First-principles data

compound, space group, case, theory, remark, result
Na₂BeGeSe₄, #82, -, DFT-r2SCAN, -, theoretical band gap 2.4 eV
SrAgVTe₃, #11, -, MACE-MPA-0 (machine-learned potential), -, polycrystalline shear modulus in the Voigt-Reuss-Hill approximation 17.27 GPa; E_Hill 44.80 GPa; ν_VRH 0.297; polycrystalline longitudinal sound velocity 3.119 km s⁻¹; aggregate shear-wave velocity VS 1.676 km s⁻¹; Debye characteristic temperature from elastic data 182.8 K
In5GaTeSe5, Cm, -, r2SCAN+D3(BJ), -, atomic volume 30 Å³ per atom
HfGe (010), #63, 10.0 Å slab, DFT-HSE06, -, density of electronic states g(E) within roughly 0.2 eV on either side of the Fermi level 0.452 states/eV per atom
CrAu8Ag2, P-1, -, DFT-r2SCAN, not the ground state, density of electronic states g(E) within roughly 0.4 eV on either side of the Fermi level 0.320 states/eV per atom; electron spin polarization in an energy window around EF 14.63 %; maximum local spin moment 3.971 μ_B
Sc₂IrAl (110), #123, 4.7 Å slab, BEEF-vdW, -, γ_surf 1.5 J/m²
LiCu₃MnSe₄, #215, "neutral lithium monovacancy, 36 atoms per supercell", DFT-r2SCAN, -, density of electronic states g(E) within roughly 0.4 eV on either side of the Fermi level 0.514 states/eV per atom; electron spin polarization in an energy window around EF 59.70 %; net spin magnetic moment per cell 11.01 μ_B; maximum local spin moment 3.645 μ_B
ZrTi₄NbN₆, #10, "neutral nitrogen monovacancy (site 2 of 4), 24-atom cell, chemical potentials of the pure elements", LAK, doubtful: it includes the strain energy of another functional's geometry, defect formation enthalpy ΔHf 2.1 eV
Mg₆Ir₂Ag, #164, "cadmium replacing magnesium (next to 4 Ir and 10 Mg), 1 out of 24", DFT-r2SCAN, -, lattice parameter along the a axis 4.554 angstrom; c lattice constant 8.509 angstrom; mean distance between the dopant and its 14 nearest neighbours 3.028 angstrom; atomic volume change ΔΩ/Ω0 0.046 %
SrAl₂Ge₂, #69, -, DFT-r2SCAN, doubtful: it relaxed to a cell whose proportions differ from the given one's by over 8%, density of electronic states g(E) within roughly 0.4 eV on either side of the Fermi level 0.164 states/eV per atom
Zr₃In₂Al (110), #123, 6.5 Å slab, DFT-HSE06, -, density of electronic states g(E) within roughly 0.2 eV on either side of the Fermi level 0.801 states/eV per atom
Tl₄Cr₂F₂I₃Cl₃, #5, -, DFT-r2SCAN, -, CBM effective mass 1.69 m_e
ordered Mg₀.₅Hg₀.₅S (010), #26, 7.0 Å slab, DFT-HSE06, -, electron affinity (EA) 4.1 eV
AgZn₂AlO₄, #121, "lead replacing aluminum, 1 out of 4", DFT-PBEsol, doubtful, substitutional energy 6.1 eV
CsClF₆, #148, "neutral native fluorine interstitial, 24 atoms per supercell", PBEsol+D3, -, theoretical max. energy gap near EF 1.614 eV; theoretical HOMO-LUMO energy gap ΔEHL 1.614 eV
Ni₇Al (100), #139, 5.2 Å slab, DFT-r2SCAN, -, WF 4.9 eV
MgYPt₂ (110), #123, 7.3 Å slab, HSE12+SOC, doubtful, density of electronic states g(E) within roughly 0.2 eV on either side of the Fermi level 0.246 states/eV per atom
Hf₂TiSe₂Te₄, #12, "atomically thin sheet, 1 layer thick", vdW-DF3-opt2, -, ΔHf -0.9 eV/atom
LiPd2, Fd-3m, -, DFT-r2SCAN, -, lattice parameter along the a axis 7.341 angstrom
BaPtTe, #194, "neutral platinum monovacancy, 24 atoms per supercell", mBJ, -, theoretical HOMO-LUMO energy gap ΔEHL 0.000 eV
IrSn₂, #225, -, HSE12, -, density of electronic states g(E) within roughly 0.4 eV on either side of the Fermi level 0.336 states/eV per atom
YCo₄Sn₂Ge₄ (001), #121, 8.3 Å slab, DFT-PBEsol, -, density of electronic states g(E) within roughly 0.2 eV on either side of the Fermi level 0.640 states/eV per atom
La₂RuCo₃ (101̄0), #194, 4.4 Å slab, DFT-HSE06, -, magnetic moment 1.0 Bohr magnetons per atom
monoclinic zinc diarsenide (001), -, 3.9 Å slab, r2SCAN+rVV10+SOC, doubtful: it includes the strain energy of another functional's geometry, γ_surf 0.6 J/m²
molybdenum(IV) telluride, -, "tantalum replacing molybdenum in a sheet, 1 out of 12", DFT-r2SCAN, -, lattice parameter along the a axis 3.570 angstrom; vertical height h between the lowest and highest atoms 3.619 angstrom; mean distance between the dopant and its 6 nearest neighbours 2.772 angstrom; relative change in area per atom 0.467 %
YInAl₂N₄, #82, "neutral aluminum monovacancy (site 1 of 2), 40 atoms per supercell", DFT-r2SCAN, -, net spin magnetic moment per cell 3 μ_B; maximum local spin moment 0.519 μ_B
YRhPtSi₂, #129, "neutral platinum-on-yttrium antisite defect, 40-atom cell, chemical potentials of the pure elements", DFT-HSE06, doubtful: it includes the strain energy of another functional's geometry, defect formation enthalpy ΔHf 3.8 eV
Co₂Pt₅Ni₃ (100), #12, 4.1 Å slab, DFT-r2SCAN, -, WF 4.6 eV
Zr₃Ti₃CoS₂, #189, -, PBEsol+DMFT, -, largest lasting magnetic moment of any d shell in the paramagnetic regime 0.150 μ_B; max. d-shell μ_inst 1.617 μ_B; QP mass enhancement 1.138
ordered YSc₀.₅In₀.₅N₂, #12, "tin replacing indium, 1 out of 4", DFT-r2SCAN, -, lattice parameter along the a axis 21.97 angstrom; b-axis lattice constant 3.356 angstrom; c lattice constant 5.791 angstrom; mean distance between the dopant and its 6 nearest neighbours 2.313 angstrom; atomic volume change ΔΩ/Ω0 -0.471 %
Ca₂YCu₄Ge₄, #12, "hafnium replacing calcium, 1 out of 6", SOGGA11, doubtful: it includes the strain energy of another functional's geometry, substitutional energy -0.2 eV
Ga3AlN4, Pmm2, "Si substituting for N (next to 1 Al and 3 Ga), 1 in 16", DSH, -, theoretical HOMO-LUMO energy gap ΔEHL 1.423 eV; net spin magnetic moment per cell 1 μ_B; maximum local spin moment 0.223 μ_B